The band of the Hf-Cl stretch of Cl bonded to Hf (the higher in wavenumber of 2 such; one mode per cell) at the reacting site after the step O-HfCl3* + MeOH → O-HfCl2(OMe)* + HCl (earlier: HfCl4 binds at O-H and loses Cl as HCl) on hydroxylated (101) face of α-cristobalite SiO₂ with 4.9 OH nm⁻² present as single silanols (1.6 nm² surface cell) was studied in rev-vdW-DF2 (remark: not checked against measurements; the product may have lower forms; less sure, as it couples to atoms that were held), where its infrared intensity (per cell, field normal to the surface) equals 30 km/mol.

A defect pair of As-site N and an As monovacancy (NAs–VAs) in zinc-blende gallium arsenide (space group F-43m) (spin magnetic moments of 0 and 1 μB in charge states +1 and 0, respectively) was studied in r2SCAN + one-dimensional multiphonon theory with HSE06 coupling (remark: one charge is never the lowest (negative U); the carrier changes its orbital on the way; from an extrapolated curve; such values missed their lab check badly, and real capture can be far faster), where its direct multiphonon capture cross-section at 300 K (electron capture at charge +1) equals 2.3e-13 cm².

Within r2SCAN meta-GGA, an undercoordinated As with two Ga neighbours and one As neighbour near the Al₂O₃/GaAs(001) interface with an As-terminated GaAs (1.6 Å into the GaAs from interface 2, the lower As-terminated (001) face of GaAs against Al2O3, total charge 0, reaction: As-H → H in one of that atom's back bonds) (remark: one path at one site in one model; the bonds that change differ from those named; not checked against measurements) is found to have a reverse barrier of 1.10 eV.

Within HSE06 on r2SCAN geometries, a Ga atom (bonded to 4 O; 2.95 Å from the defect) at an O vacancy (charge +2; the missing O was bonded to 1 In and 2 Ga; nearest metals In at 1.9 Å, Ga at 2.5 Å, Ga at 2.6 Å, Ga at 3.0 Å and Ga at 3.3 Å) in a-InGaZnO (In:Ga:Zn = 2:3:1) (remark: such values missed their lab check; a learned potential made the glass) is found to have a quadrupole coupling C_Q of ⁷¹Ga of 16.3 MHz.

gaseous ZnMe (name: methylzinc) was studied in binary-encounter-Bethe (BEB) theory on G0W0 levels//ωB97X-D3(BJ) (remark: not checked against measurements), where its total electron-impact ionization cross section at 50 eV equals 6.61 Å², its total electron-impact ionization cross section at 70 eV equals 6.91 Å², its total electron-impact ionization cross section at 100 eV equals 6.76 Å², its total electron-impact ionization cross section at 200 eV equals 5.64 Å², its total electron-impact ionization cross section at 500 eV equals 3.64 Å² and its total electron-impact ionization cross section at 1000 eV equals 2.34 Å².

Within HISS, an O vacancy with extra NH, near the a-HfO₂/a-In₂O₃ interface (2.4 Å into the a-In₂O₃ from interface 1) (remark: one site in one model; a lower structure may be missing; the passivant doesn't stay bonded at the defect; the defect moves or rebonds away from this site; not checked against measurements) is found to have a passivation reaction energy (negative if exothermic) exchanging atoms with N2 molecules and H2 molecules (Fermi level at mid-gap of amorphous In2O3) of 0.11 eV and a passivation reaction energy (negative if exothermic) from NH3, releasing H2 (Fermi level at mid-gap of amorphous In2O3) of 1.34 eV.

the reaction of [Ba(C₂H₇O₇P₂)(H₂O)₆]⁺ with H₂O in water to give [Ba(C₂H₆O₇P₂)(H₂O)₇] and H⁺ (ligand, in any protonation state: 1-hydroxyethane-1,1-diphosphonate) was studied in PBE0-D3(BJ)/SMD//B3LYP-D4 with no outer waters and a literature proton hydration energy (remark: the same calculation in ωB97M-V/SMD missed its lab check; the method's mean absolute error on like measurements is 4.1 log units), where its pKa at 25 °C equals 4.3.

Pt in an interstitial position (Ptᵢ) in hexagonal cadmium sulfide was studied in DD-RSH-CAM, where its distance from the Pt atom to its nearest neighbour, S (charge +2) equals 2.40 Å, its distance from the Pt atom to its nearest neighbour, S (charge +1) equals 2.23 Å and its distance from the Pt atom to its nearest neighbour, S (charge 0) equals 2.29 Å.